DFT results

- WNi3(10-10) surface (P63/mmc), 8.7 Å film: r2SCAN+rVV10 (remark: doubtful: it includes the strain energy of another functional's geometry) surface energy σ 2.6 J/m²
- Hg5S2Te3(100) surface (I-4m2), 8.9 Å film: rMS-RPBEl (remark: doubtful: it includes the strain energy of another functional's geometry) surface energy σ 0.0 J/m²
- CaLa2Ni2 (Cmmm), (110) surface, 12.1 Å film: DFT-HSE06 (remark: doubtful: it includes the strain energy of another functional's geometry) surface energy σ 0.8 J/m²
- CaMgIn(001) surface (P4/nmm), 16.4 Å film: PET-OMAD-S (machine-learned potential) surface energy σ 0.4 J/m²